Calculations on the As_Ga defect in zinc-blende gallium arsenide (F-43m) (charge +1, spin 1/2, about Td symmetry, nucleus: As with 4 As at 2.53 to 2.54 Å, part of the defect, 2.53 Å from the atom with the most spin) with HSE06 (remark: the isotropic part lacks core polarization; in a test radical the isotropic part was over 25% off the all-electron value) yield an isotropic ⁷⁵As hyperfine coupling a of 2904 MHz and an axial ⁷⁵As hyperfine coupling b (A∥ = a + 2b) of 0.00 MHz.